{"compound": "cesium oxide (Cs2O)", "space_group": "R-3m", "system": "+3% uniaxial strain along [1-100], other dimensions held", "method": "PBE", "remark": "doubtful", "static k value": 12.3}
{"compound": "Pt4PbBi2Sb (platinum lead bismuth antimonide)", "space_group": "Pmm2", "system": "+3% biaxial strain in the (001) plane", "method": "SevenNet-l3i5 (machine-learned potential)", "V/N [Å3/atom]": 23.5}